First-principles data

Calculations on a (10-11)-oriented PtAg2 surface (space group P-3m1) (6.9 Å thick film) with DFT (PBEsol) yield a work function Φ of 4.79 eV. Calculations on BaMg2AuSi (space group Fmm2) with DFT (LDA) yield a density of states N(E) averaged over approximately E_F ± 0.4 eV of 0.418 states/eV per atom. Calculations on Zr substituting for Sc in YScAl4 (space group F-43m) (1 in 8) with DFT (LDA) yield a density of states N(E) averaged over approximately E_F ± 0.4 eV of 0.545 states/eV per atom. With DFT (LDA), we obtain for a sheet of NaSnBr3 (space group Cmc21) (2 layers) an EA of 4.35 eV. With mBEEF, we obtain for a (110)-oriented Ba2SrSeO6 surface (space group Fm-3m) (5.9 Å thick film) an EA of 2.61 eV. Calculations on a (11-20)-oriented SrAlSiH surface (space group P3m1) (16.8 Å thick film) with HLE17 yield an E_vac − E_VBM of 4.77 eV. With DFT (PBEsol), we obtain for the (100) surface of FrCuO2 (space group Cmcm) (5.5 Å film) an E_vac − E_VBM of 3.01 eV. Calculations on RbMnVCl6 (space group P312) with SevenNet-l3i5 (machine-learned potential) yield a cell volume per atom of 29.6 A^3/atom. With SOGGA, we obtain for a tantalum-for-niobium substitution (4-fold site) in Nb3S (space group C2) (1 of 24 replaced) a density of states N(E) averaged over approximately E_F ± 0.4 eV of 0.635 states/eV per atom. Calculations on CaAlSiN3 (space group P2_1) with hybrid DFT (HSE06) yield an enthalpy of formation of -1.39 eV atom⁻¹. Calculations on a neutral antimony vacancy defect in Fe5Sb4 (space group I4/m) (27-atom supercell, Fe-rich conditions) with DFT (r2SCAN) yield a formation energy E_f of 1.62 eV. Calculations on Ca2LaYGa4Ge4 (space group C2/m) with HISS yield a calculated band gap of 0.00 eV. With HSE06+D3, we obtain for a two-dimensional crystal of Li2H6PtO6 (space group P-3) (thickness of 2 layers) a cleavage energy E_cl of 0.75 J/m^2. Calculations on Mg3YScCo2 (space group C2/m) with optB88-vdW yield a density of states N(E) averaged over approximately E_F ± 0.4 eV of 0.834 states/eV per atom. With hybrid DFT (HSE06), we obtain for a (100)-oriented Ca2CdBi2 surface (space group Cmc2_1) (9.5 Å thick film) a calculated lowest direct band-gap energy E_dir of 0.685 eV. With WC, we obtain for a neutral cadmium vacancy defect (site 5 of 6) in MgCd3S3Te (space group Cm) (supercell size: 32 atoms) a calculated largest eigenvalue gap in the neighborhood of the Fermi level of 0.876 eV and a calculated gap between the highest occupied and lowest unoccupied levels of 0.000 eV. Calculations on a sheet of Ge4SSe3 (space group P21/m) (3 layers) with DFT (LDA) yield an EA of 3.97 eV. With DFT (PBEsol), we obtain for N substituting for O (site 3 of 6) in Sc2ZnVO6 (space group P1) (1 in 18) a calculated gap between the highest occupied and lowest unoccupied levels of 0.089 eV. With DFT (PBEsol), we obtain for La6Co2N (space group C2/m) a softest optical mode frequency at q = 0 (negative if unstable) of 38.62 cm^-1. With DFT (r2SCAN), we obtain for a carbon-for-oxygen substitution in zircon-type ScVO4 (1 of 24 replaced) a total magnetic moment per cell of 2.001 μ_B and a highest spin magnetic moment among all atomic sites of 0.690 μ_B. Calculations on a neutral tantalum-on-rhodium antisite defect in Ta5NbRh2 (space group P-4m2) (32-atom simulation cell, with respect to the elemental phases) with DFT (r2SCAN) yield a formation energy E_f of 1.38 eV. With rVV10, we obtain for a neutral vanadium vacancy defect (site 2 of 2) in V2NbMoTe8 (space group Pmm2) (24-atom simulation cell, with respect to the elemental phases) a formation energy E_f of 1.82 eV. With MS-PBEl, we obtain for a (11-20)-oriented Zr2TaC2N surface (space group P3m1) (9.7 Å thick film) (remark: doubtful: it includes the strain energy of another functional's geometry) a surface energy γ of 2.87 J/m^2. Calculations on Sr4Pd3AuZn4 (space group Pm) with r2SCAN+D3(BJ) yield an enthalpy of formation of -0.57 eV atom⁻¹.